{"compound": "HfZr2Cu", "space_group": "P4/mmm, #123", "system": "-0.8% equibiaxial strain in (001)", "method": "LDA", "remark": "without LO-TO splitting", "highest Γ-point phonon frequency [cm^-1]": 185}